formula  symmetry  functional  refractive index n (λ → ∞)  high-frequency dielectric constant  RI at 589 nm  zero-frequency electronic birefringence Δn(0)  birefringence at a wavelength of 589 nm  direct optical absorption onset E_onset at 1 μm⁻¹ [eV]
Ag2SnSe2S  Cmc21  r2SCAN+rVV10 shifted to the HSE06 gap  2.90  8.39  2.95  0.072  0.786  0.90